Computed values

Formula & Case & Theory & Remark & Si 2p core-level shift (CLS) referenced to the same atom in the defect-free cell [eV] & Initial-state part of the defect-induced Si 2p BE shift (same atom, with vs. without the defect) [eV] & Contribution of final-state screening to the silicon 2p XPS shift compared with the same atom without the defect [eV] \\
\hline
nitrided SiO$_{2}$/4H-SiC (polar faces) & Si atom (bonded to 3 O at 1.65 to 1.66 Å and 1 Si at 2.58 Å; 1.6 Å from the defect's centre; 5.2 Å into the amorphous SiO2 from the interface at the Si face (0001) of 4H-SiC) at an O vacancy (charge 0; 3.9 Å into the amorphous SiO2 from the interface at the Si face (0001) of 4H-SiC) in a stack & PBEsol ΔSCF on HSE06 geometries & atoms' shifts narrowly missed their lab check; one small model of the interface; the frozen core made Si's shifts 12% too large in test molecules & -0.86 & 0.00 & -0.86 \\